When a Be–In defect pair (Be_Ga–In_Ga) in GaN (charge 0, spin 1/2, about C1 symmetry, nucleus: Ga with 4 N at 1.91 to 1.94 Å, 1.94 Å from the atom with the most spin) is calculated with HSE06 (remark: the isotropic part lacks core polarization), the isotropic ⁶⁹Ga hyperfine coupling a is -95.1 MHz and the axial ⁶⁹Ga hyperfine coupling b (A∥ = a + 2b) is -0.67 MHz.